1. Pd5AgTe (P4/mmm): r2SCAN mean atomic volume 17.2 Å3/atom